{"formula": "KGeIO6", "sg": "P312", "xc": "r²SCAN", "electron band mass [m₀]": 0.68}
{"formula": "Zr2Pd2GaSb", "sg": "I-42d", "xc": "r²SCAN", "electron band mass [m₀]": 0.68}
{"formula": "CdMnH2F8", "sg": "C2/m", "xc": "r2SCAN+U+rVV10", "electron band mass [m₀]": 5.50}
{"formula": "DyP5", "sg": "P21/m", "xc": "r²SCAN", "electron band mass [m₀]": 0.49}
{"formula": "barium dioxide (BaO2)", "sg": "Pnma", "xc": "r²SCAN", "electron band mass [m₀]": 1.80}
{"formula": "Na5Pr4Si4O16F", "sg": "I-4", "xc": "r²SCAN", "electron band mass [m₀]": 0.54}
{"formula": "Cs4SmTb3Se8", "sg": "R-3m", "xc": "r2SCAN+rVV10", "electron band mass [m₀]": 0.47}
{"formula": "C3H7N2O4PS", "sg": "P21/c", "xc": "r2SCAN+rVV10", "electron band mass [m₀]": 5.20}
{"formula": "Be2B24C", "sg": "C222", "xc": "r²SCAN", "electron band mass [m₀]": 0.75}
{"formula": "Cs3SmF6", "sg": "C2/m", "xc": "r²SCAN", "electron band mass [m₀]": 0.51}
{"formula": "C10H13N3O6", "sg": "P1", "xc": "r2SCAN+rVV10", "electron band mass [m₀]": 9.60}
{"formula": "ZnNiFeO(PO4)2", "sg": "Pnma", "xc": "r2SCAN+U", "electron band mass [m₀]": 2.60}
{"formula": "Tl2NbBr2Cl4", "sg": "C2/m", "xc": "r2SCAN+rVV10", "electron band mass [m₀]": 2.20}
{"formula": "Cs2ZrI4Br2", "sg": "C2/m", "xc": "r2SCAN+rVV10", "electron band mass [m₀]": 2.00}
{"formula": "C26H10F2N4S2", "sg": "P-1", "xc": "r2SCAN+rVV10", "electron band mass [m₀]": 1.80}
{"formula": "Cs3Bi2PuTe6", "sg": "C2/m", "xc": "r2SCAN+rVV10", "electron band mass [m₀]": 25.00}
{"formula": "NaSeBr4", "sg": "P-1", "xc": "r2SCAN+rVV10", "electron band mass [m₀]": 0.61}
{"formula": "orthorhombic barium difluoride", "sg": "Pnma", "xc": "r²SCAN", "electron band mass [m₀]": 0.78}
{"formula": "C6H8Be2F6N4", "sg": "C2/c", "xc": "r2SCAN+rVV10", "electron band mass [m₀]": 5.30}
{"formula": "V4O3F5", "sg": "Cm", "xc": "r2SCAN+U", "electron band mass [m₀]": 1.90}
{"formula": "Al2Se3", "sg": "Cc", "xc": "r2SCAN+rVV10", "electron band mass [m₀]": 0.40}
{"formula": "Fr2ZrI6", "sg": "Fm-3m", "xc": "r2SCAN+rVV10", "electron band mass [m₀]": 1.40}
{"formula": "ErAl3C3", "sg": "P63/mmc", "xc": "r²SCAN", "electron band mass [m₀]": 0.32}
{"formula": "CuIn3P2Te2", "sg": "P-4m2", "xc": "r2SCAN+rVV10", "electron band mass [m₀]": 0.06}